Computed values

Task: estimate the r²SCAN+rVV10 result for a (110) slab of Cl2 Pt1 Te1 (P-1, triclinic).
Answer: surface energy 0.27 J/m²

Task: estimate the r²SCAN result for a (100) slab of N4 Y1 Zr3 (Pm-3m, cubic).
Answer: surface energy 1.37 J/m²